Simulation summary

[rev-vdW-DF2] reaction Ru(chd)(CO)3* → Ru(chd)(CO)2* + CO* on Ru(10-15) precovered with 5.9 NH per nm², 1.69 nm² cell, chd: 1,3-cyclohexadiene (remark: this method missed its lab check on clean surfaces' barriers; the layer rearranges into a higher form than its reference, and a lower one may exist; an adsorbed state may be short-lived; the search may have missed a lower arrangement of the layer): activation barrier from the adsorbed reactant = 0.20 eV
[r2SCAN+rVV10//rev-vdW-DF2] the reaction SiCl2F2* → SiClF2* + Cl* on Si-terminated HfSi(210) (axes b < c < a) (remark: the same calculation in rev-vdW-DF2 missed its lab check; DFT didn't follow the whole path): activation barrier from the adsorbed reactant = 0.33 eV, energy of the transition state relative to the gas-phase reactant = -0.28 eV
[r2SCAN+rVV10//rev-vdW-DF2] CH₃C(C)NCCHN* → CH₃C(C)NC* + HCN* on the Al/Co-terminated CoAl(110) surface with 14.3 preadsorbed Al atoms/nm², periodic surface cell of 0.91 square nanometres (remark: the same calculation in rev-vdW-DF2 missed its lab check on clean surfaces' barriers; an adsorbed state may be short-lived; the barrier may be too high, as the path starts above the reactants' lowest state; the surface itself rearranges; the barrier may be too low, as DFT didn't follow the whole path; the slab's lower magnetic state isn't used): activation barrier from the adsorbed reactant = 1.72 eV
[optB88-vdW//rev-vdW-DF2] CH₃CHI* dissociation to CH₂CHI* + H* at the (111) surface of copper (remark: the same calculation in rev-vdW-DF2 missed its lab check; only an estimate, as no saddle converged; further bonds break past the saddle): activation barrier from the adsorbed reactant = 1.47 eV
[r2SCAN+rVV10//rev-vdW-DF2] Al(C₂H₅)₃* → Al(C₂H₅)₂* + C₂H₅* over RhAl(110) terminated by Al and Rh, PF₃ precoverage 3.0 nm⁻², periodic surface cell of 1.01 square nanometres (remark: the same calculation in rev-vdW-DF2 missed its lab check on clean surfaces' barriers; a bond is so stretched that an adsorbate may be little more than its pieces; the layer rearranges into a higher form than its reference, and a lower one may exist; an adsorbed state may be short-lived; it may split as it lands): activation barrier from the adsorbed reactant = 0.20 eV
[optB88-vdW//rev-vdW-DF2] reaction Rh(cod)(Cp)* → Rh(cyclo[CH2CH2CHCHCH2CHCHCH])(Cp)* + H* on Rh(211) precovered with 7.9 NH per nm², 1.78 nm² cell, cod: 1,5-cyclooctadiene (remark: the same calculation in rev-vdW-DF2 missed its lab check on clean surfaces' barriers): activation barrier from the adsorbed reactant = 1.32 eV
[RPBE//rev-vdW-DF2] reaction CH3OH* → CH3* + OH* on Ir(111) precovered with 1.9 (MeCp) per nm², periodic surface cell of 1.61 square nanometres: activation barrier from the adsorbed reactant = 2.29 eV, reverse activation barrier from the separately adsorbed products = 2.14 eV, energy of the transition state relative to the gas-phase reactant = 2.26 eV
[optB88-vdW//rev-vdW-DF2] dissociation of adsorbed HCOOH into adsorbed COOH and H on I-precovered Mo(110) (5.3 I atoms per nm²), periodic surface cell of 1.12 square nanometres (remark: the same calculation in rev-vdW-DF2 missed its lab check on clean surfaces' barriers; the barrier may be too high, as the path starts above the reactants' lowest state; the layer rearranges into a higher form than its reference, and a lower one may exist): activation barrier from the adsorbed reactant = 0.41 eV, reverse activation barrier from the separately adsorbed products = 0.92 eV, energy of the transition state less that on the clean surface, both relative to the gas = 0.82 eV
[RPBE//rev-vdW-DF2] elementary step CH₃N(CH₂)CH₂CH₂N* → CH₂N(CH₂)CH₂CH₂N* + H* at the Co/Si-terminated (110) surface of CoSi₂: activation barrier from the adsorbed reactant = 1.27 eV
[rev-vdW-DF2] I elimination from SiIOC(CH₃)(CHC(CH₃)(O))* on Sc/Si-terminated ScSi(010), lattice axes ordered c < a < b, yielding SiOC(CH₃)(CHC(CH₃)(O))* + I* (remark: this method missed its lab check): activation barrier from the adsorbed reactant = 0.06 eV
[optB88-vdW//rev-vdW-DF2] dissociation of adsorbed Mo(NH₃)(PF₃)₃ into adsorbed Mo(NH₂)(PF₃)₃ and H on Mo/N-terminated β-Mo₂N(001) (remark: the same calculation in rev-vdW-DF2 missed its lab check; only an estimate, as no saddle converged): activation barrier from the adsorbed reactant = 0.56 eV
[RPBE//rev-vdW-DF2] reaction Cu(hfac)(vtms)* → Cu(hfac)* + vtms* on Al-terminated θ-CuAl2(001) precovered with 1.6 hfac per nm², 1.83 nm² cell, hfac: hexafluoroacetylacetonate, vtms: vinyltrimethylsilane, SiC5H12 (remark: the surface itself rearranges; the layer rearranges into a higher form than its reference, and a lower one may exist; further bonds break past the saddle; the reactant is unbound in this method, so this means little): activation barrier from the adsorbed reactant = 0.77 eV